Calculated properties

| Crystal | Space group | Case | Theory | K0 [GPa] |
|---|---|---|---|---|
| VLaNO | #123 | - | PET-OMat-S (machine-learned potential) | 128 |
| ZnNi8 | #139 | - | PBEsol | 216 |
| Pt3Cu2Al | Cmmm | - | r²SCAN | 212 |
| In2Pt2Mg3 | #166 | cell parameters taken from Mg3Ni2In2 | PBEsol | 137 |
| BiAuPd5 | #123 | - | PET-MAD-S 1.6 (machine-learned potential) | 134 |
| MgNi6Mn | #187 | - | PET-OMat-S (machine-learned potential) | 146 |
| Ga2B4As3Sb3 | P3m1 | - | PET-OMAD-S+D3(BJ) (machine-learned potential) | 94 |
| Nb3WC2N2 | #156 | - | r²SCAN | 327 |
| In3Sc3Sb2S4 | #2 | - | PET-OMat-S (machine-learned potential) | 42 |
| BiZnCaSb | #139 | - | r²SCAN | 42 |
| Ag9NTe3 | Pm-3m | - | WC | 80 |
| La3O | #167 | - | MACE-MPA-0 (machine-learned potential) | 47 |
| Al4HfSc | #216 | - | PET-OMAD-S (machine-learned potential) | 98 |
| VTlN2 | #227 | - | PBEsol | 117 |
| MoNi2 | #194 | - | EAM (force field) | 157 |
| Mo2InKO8 | #164 | - | PET-MAD-S 1.6 (machine-learned potential) | 38 |